First-principles data

C16H16ClMnN2O3 (P21) by r²SCAN+rVV10 shifted to the HSE06 gap -> refractive index at 589 nm (at 20° from a) 1.66, refractive index at 589 nm (along b) 1.91, refractive index at 589 nm (at 34° from c) 2.10
Cu1 H1 O6 P2 (C2/c) by r²SCAN+rVV10 shifted to the HSE06 gap -> refractive index at 589 nm (at 31° from c) 1.69, refractive index at 589 nm (along b) 1.69, refractive index at 589 nm (at 12° from a) 1.72
Bi1 O6 Y3 (R3̄) by r²SCAN shifted to the HSE06 gap -> refractive index at 589 nm (across c) 2.13, refractive index at 589 nm (along c) 2.12
Cr1 I1 K1 O6 (P2₁/c) by r²SCAN+rVV10 shifted to the HSE06 gap -> refractive index at 589 nm (nearly perpendicular to the bc plane) 2.05, refractive index at 589 nm (along b) 2.06, refractive index at 589 nm (at 7° from c) 2.17
RbCaCrO4 (P21/m) by r²SCAN+U shifted to the HSE06 gap -> refractive index at 589 nm (nearly perpendicular to the ab plane) 1.81, refractive index at 589 nm (along b) 1.81, refractive index at 589 nm (at 6° from a) 1.87
TiGeO4 (P21/c) by r²SCAN shifted to the HSE06 gap -> refractive index at 589 nm (at 31° from a) 2.23, refractive index at 589 nm (along b) 2.23, refractive index at 589 nm (at 55° from c) 2.40
Ba1 Bi2 Se4 (Cmcm) by r²SCAN+rVV10 shifted to the HSE06 gap -> refractive index at 589 nm (along a) 5.00, refractive index at 589 nm (along b) 4.38, refractive index at 589 nm (along c) 4.11
InSnS2 (P-1) by r²SCAN+rVV10 shifted to the HSE06 gap -> refractive index at 589 nm (at 30° from b) 3.27, refractive index at 589 nm (at 54° from c) 3.78, refractive index at 589 nm (at 51° from c) 3.94
monoclinic La₂CoMnO₆ by r²SCAN+U shifted to the HSE06 gap -> refractive index at 589 nm (nearly perpendicular to the ab plane) 2.60, refractive index at 589 nm (along b) 2.62, refractive index at 589 nm (at 5° from a) 2.63
SrYb2O4 (Pnma) by r²SCAN shifted to the HSE06 gap -> refractive index at 589 nm (along a) 1.84, refractive index at 589 nm (along b) 1.87, refractive index at 589 nm (along c) 1.87
In2 Se2 Te1 (I4₁md) by r²SCAN+rVV10 shifted to the HSE06 gap -> refractive index at 589 nm (across c) 2.78, refractive index at 589 nm (along c) 2.76
Cl2 F4 Mo1 Tl2 (C2/m) by r²SCAN+U shifted to the HSE06 gap -> refractive index at 589 nm (at 27° from c) 1.92, refractive index at 589 nm (along b) 1.96, refractive index at 589 nm (at 23° from a) 2.01